First-principles data

When a (100)-oriented TaPO5 surface in P4/nmm, #129 (9.7 Å film) is calculated with PET-MAD-S 1.6 (machine-learned potential), the surface energy is 1.50 J/m². When a (101)-oriented cobalt distannide surface in I4/mcm, #140 (10.2 Å film) is calculated with DFT-LDA (remark: doubtful: it includes the strain energy of another functional's geometry), the surface energy is 1.02 J/m². When a (11-20)-oriented PdNi surface in R-3m, #166 (8.0 Å film) is calculated with EAM (force field), the surface energy is 1.76 J/m². We ran GGA-PBE on a (100)-oriented HfTiGeSi3 surface in C2, #5 (6.5 Å film) (remark: doubtful: it includes the strain energy of another functional's geometry) and found that its surface energy is 1.67 J/m². We ran GGA-PBEsol on a (11-20)-oriented InAlN2 surface in P3m1, #156 (8.3 Å film) and found that its surface energy is 1.51 J/m². We ran GGA-PBE on a (010)-oriented Pt2GeSi surface in P2_1/m, #11 (5.5 Å film) and found that its surface energy is 1.22 J/m². We ran DFT-LDA on the (110) surface of PdAu in Pm-3m (6.8 Å film) (remark: doubtful: it includes the strain energy of another functional's geometry) and found that its surface energy is 1.85 J/m². When a (11-20)-oriented InAlAsSb surface in R3m, #160 (6.5 Å film) is calculated with MACE-MPA-0 (machine-learned potential), the surface energy is 0.36 J/m².